crystal & symmetry & system & method & remark & isotropic ²⁹Si hyperfine coupling a [MHz] & axial ²⁹Si hyperfine coupling b (A∥ = a + 2b) [MHz] \\
\hline
3C-SiC & - & P replacing Si neighboring the Si vacancy (P$_\text{Si}$–V$_\text{Si}$), 3C polytype, charge -1, spin 1, about Cs symmetry, nucleus: Si with 4 C at 1.82 to 1.91 Å, 3.67 Å from the atom with the most spin & HSE06 & the isotropic part lacks core polarization & 12.7 & 0.11 \\
diamond cubic Si & - & substitutional Ga atom neighboring a Co interstitial defect (Ga$_\text{Si}$–Co$_\text{i}$), charge 0, spin 1, about C3v symmetry, nucleus: Si with 4 Si at 2.36 to 2.39 Å and 1 Co at 2.75 Å, 2.75 Å from the atom with the most spin, mean of 3 alike & DD-PBE0 on HSE06 geometries & the isotropic part lacks core polarization & -10.1 & -1.04 \\
sinoite (Si$_{2}$N$_{2}$O) & - & Cr replacing Si (Cr$_\text{Si}$), charge -1, spin 3/2, about C1 symmetry, nucleus: Si with 1 O at 1.63 Å and 3 N at 1.68 to 1.74 Å, 3.17 Å from the atom with the most spin & PBEsol on HSE06 geometries & the isotropic part lacks core polarization & -13.3 & -0.80 \\
β-Si$_{3}$N$_{4}$ & - & antisite Si on the N sublattice neighboring Ti replacing Si (Si$_\text{N}$–Ti$_\text{Si}$), charge +3, spin 1, on the N site with 3 Si at a mean 1.74 Å, about Cs symmetry, nucleus: Si with 4 N at 1.70 to 1.79 Å, 3.13 Å from the atom with the most spin, mean of 2 alike & PBEsol on HSE06 geometries & the isotropic part lacks core polarization & -2.53 & -0.43 \\
α-quartz SiO2 & P3221 & Ga on Si's site next to interstitial Li, charge -1, spin 1/2, about C1 symmetry, nucleus: Si with 4 O at 1.58 to 1.64 Å, 3.39 Å from the atom with the most spin & HSE06 & this charge is never the stable one; the isotropic part lacks core polarization & -14.7 & -0.56 \\
ZrSiO4 & I41/amd & F on O's site next to interstitial H, charge +1, spin 1/2, about C1 symmetry, nucleus: Si with 4 O at 1.60 to 1.73 Å, 3.11 Å from the atom with the most spin & r2SCAN on HSE06 geometries & this charge is never the stable one; the isotropic part lacks core polarization & -2.83 & -0.30 \\
m-ZrO$_{2}$ & - & Al replacing Zr neighboring Si replacing Zr (Al$_\text{Zr}$–Si$_\text{Zr}$), charge 0, spin 1/2, about C1 symmetry, nucleus: Si with 4 O at 1.64 to 1.66 Å, part of the defect, 2.89 Å from the atom with the most spin & PBEsol on HSE06 geometries & a lower, rearranged state exists; the isotropic part lacks core polarization & 16.7 & -0.61 \\
zincblende SiGe & - & Co replacing Si (Co$_\text{Si}$), an ordered alloy, charge 0, spin 1/2, about C3v symmetry, nucleus: Si with 4 Ge at 2.40 to 2.41 Å, 3.89 Å from the atom with the most spin, mean of 6 alike & r2SCAN on HSE06 geometries & may be spin-contaminated; the isotropic part lacks core polarization & 2.62 & 2.00 \\